{"formula": "(111)-oriented aluminum with 4.8 × 10¹⁴ bromine atoms/cm² added to its bare surface", "case": "recoil ejection of AlBr from the surface, AlBr incl. shared ligands, outward surface-normal recoil of 3.276 eV (one trajectory), 7 Al-Al and 1 Br-Al surface bonds, Al 3.38 Å below the top atom, 0.83 nm² cell, 0 K", "xc": "r2SCAN molecular dynamics", "z(23.26 fs) − z(0) for AlBr [Å]": 0.55, "z(46.64 fs) − z(0) for AlBr [Å]": 1.05, "z(73.91 fs) − z(0) for AlBr [Å]": 1.57, "z(101.18 fs) − z(0) for AlBr [Å]": 2.02, "z(140.14 fs) − z(0) for AlBr [Å]": 2.54, "z(186.89 fs) − z(0) for AlBr [Å]": 3.02}